Calculated properties

Crystal	Case	Functional	Remark	Interatomic Ge-Br distance in the activated complex (bond made by the reaction) [Å]	r‡(Ge-Ge), bond cleaved in the reaction [Å]	Lower-bound estimate of the imaginary harmonic frequency at the transition state [cm-1]
Ge(100) 2×1 with both atoms of every dimer bearing one Cl	etch step (*Ge)GeCl3 + Br(g) → *Ge• + GeBrCl3(g) (Br• breaking the last Ge-Ge back bond; once the site has reacted with 2 Cl2), simulation cell with a 1.28 nm² cross-section parallel to the surface	r²SCAN+rVV10	includes the strain of a crowded layer	2.96	2.66	148